Computed values

Compound & Symmetry & Functional & Remark & Formation energy referenced to the I-42m phases of Li2SrGeS4 and Na2SrGeS4 [meV atom⁻¹] \\
\hline
tetragonal Ge1 Li1 Na1 S4 Sr1 & I-4, No. 82 & PET-OMAD-S (machine-learned potential) & doubtful: the cell and its end members may not have kept one structure & -4.815 \\